First-principles data

compound	method	remark	log10 of the desorption rate constant in s⁻¹ (200 °C)	log10 of the desorption rate constant in s⁻¹ (300 °C)	log10 of the desorption rate constant in s⁻¹ (400 °C)
AlCl3 adsorbed on the Al/Cu-terminated (101) surface of θ-CuAl2	detailed balance with unit sticking on rev-vdW-DF2	this method missed its lab check on binding energies	0.1	2.8	4.7
N2 adsorbed on Al-terminated Ni2Al3(10-11)	detailed balance with unit sticking on r²SCAN+rVV10//rev-vdW-DF2	the same calculation in rev-vdW-DF2 missed its lab check on binding energies	2.7	5.2	6.9